Calculated properties

At the BEEF-vdW level, rhombohedral TiTaV2O6 (space group #146) (remark: doubtful: it includes the strain energy of another functional's geometry) shows a ΔHf of -2.46 eV per atom.

According to RPA@r2SCAN, K2TlBr3 (space group Immm) (remark: doubtful: it includes the strain energy of another functional's geometry) has a ΔHf of -1.73 eV per atom.

According to DFT-PBEsol, rhombohedral Cr2TaNbC4 (space group #166) (R-3m order with 20% unlike pairs) has a ΔHf of -0.23 eV per atom.

According to MS0, cubic LiNbCoAl (space group #215) (remark: doubtful: it includes the strain energy of another functional's geometry) has a ΔHf of -0.16 eV per atom.

According to r2SCAN+rVV10, monoclinic MnNb2Se6 (space group #12) (remark: not the ground state) has a ΔHf of -0.85 eV per atom.

At the rVV10 level, triclinic BiSb3P4Te4 (space group #1) shows a ΔHf of 0.11 eV per atom.

According to TM, orthorhombic InB3AsSb3 (space group #38) has a ΔHf of 0.41 eV per atom.

At the DFT (LDA) level, cubic MgIrAgIn (space group #215) (remark: doubtful: it includes the strain energy of another functional's geometry) shows a ΔHf of -0.22 eV per atom.